Computed values

Within r2SCAN, Pt3Fe2Co (Pmm2) is found to have a volume of 14 Å^3/atom.
CdIr₂Sc (Fm-3m) was studied in optB88-vdW, where its volume equals 17 Å^3/atom.
Mn₃Sn₂ (Pnma) (-2.25% (001) biaxial strain, out-of-plane dimension fixed) was studied in PBEsol, where its net magnetization equals 1.2 μB/atom.
GaGeIn₂Zn₂ (P1) was studied in PET-MAD-S 1.6 (machine-learned potential) (remark: doubtful), where its volume equals 20 Å^3/atom.